Formula & Space group & Case & Method & Remark & Result \\
\hline
Al4 As1 Bi5 Ga2 & P3m1 & +2% biaxial strain in the (11-20) plane, other dimensions held & DFT (PBEsol) & - & mean nearest-neighbour (NN) spacing 2.699 Å; shortest bond length from As to its first coordination sphere 2.505 Å; longest As–neighbour distance in the first coordination sphere 2.681 Å \\
Ni3Ag2In & C2 & at 20 GPa & WC & - & electronic density of states near the Fermi level (within about 0.2 eV) 0.684 states/eV per atom \\
C4 Cr2 Hf3 N1 & R3m & - & MACE-MPA-0 (machine-learned potential) & - & B$_{0}$ 242 GPa \\
Mn2AlGa & P4/mmm & - & r2SCAN meta-GGA & - & density ρ 6.390 g/cm³; mean nearest-neighbour (NN) spacing 2.658 Å; unit-cell edge length a 3.800 Å; lattice constant c 3.718 Å; mean distance d$_{avg}$ of the 12 nearest atoms from the Ga site 2.668 Å \\
LaAlSiO & P63mc & - & r2SCAN meta-GGA & - & harmonic mean of the directional hole effective masses 0.609 m_e \\
MgGaF5 & C2/c & -3.6% biaxial strain in the (100) plane & HSE06 hybrid DFT & - & longest F–neighbour distance in the first coordination sphere 1.974 Å; ε$_{⊥}$ (normal to the (100) plane) 0.400 % \\
S1 Se3 V2 & Pmm2 & - & DFT-LDA & - & electronic density of states near the Fermi level (within about 0.4 eV) 0.611 states/eV per atom; degree of spin polarisation around E$_{F}$ -11.13 %; largest on-site spin moment 0.786 Bohr magnetons \\
MnPtSe3S & Pm & spins 120° spiral & HSE06 hybrid DFT & - & net spin moment 0.00 μ_B/atom \\
Br2 I1 Rb1 & R$\bar{3}$m & +2.4% uniaxial strain along [0001] & MS1 & - & m$_{e}$* 0.84 m_e \\
Al4 As1 N2 Sb1 & Pmm2 & +2% biaxial strain in the (100) plane & r2SCAN meta-GGA & doubtful: the k-mesh, or the interpolation on it, may be too coarse & mean atomic volume 16.6 A^3/atom \\
β-Zn2V2O7 & C2/m & - & GLLB-SC & doubtful & m$_{e}$* 2.14 m_e \\
C$_{10}$H$_{12}$O$_{8}$ & P$\bar{1}$ & at 4 GPa & rVV10 & doubtful: the cell isn't fully relaxed & harmonic mean of the directional hole effective masses 3.518 m_e \\